Computed values

Crystal	Case	Method	Remark	Ground-state Bader charge of N [e]	Bader charge of N with the core hole (hole charge included) [e]	ΔN_Bader of the adsorbate (core-hole state minus ground state, overestimates charge transfer)
F-terminated m-HfO₂(-111) (18.3 F nm⁻²)	N atom (bonded to 3 Si) of intact adsorbed trisilylamine, surface coverage 0.76 nm⁻²	r2SCAN on r2SCAN+rVV10 geometries	the surface is metastable, as it has a lower form; a bond of the surface opens	-2.30	-1.72	0.08